We ran r2SCAN on Zn₂CaN₂ [P3̄m1] and found that its calculated density is 5.39 g/cm³ and its energy of cohesion is 3.47 eV per atom.